Simulation summary

## CaAgF4 [I4/mcm]
r2SCAN results
volume: 13.7 Å³ per atom